Calculated properties

DFT-LDA run on PtAg₃ [Pm3̄m, #221], substitutional Zn impurity at the Pt site, substitution level 1/8 finished: N(E) within ~0.4 eV of EF = 0.289 states/eV per atom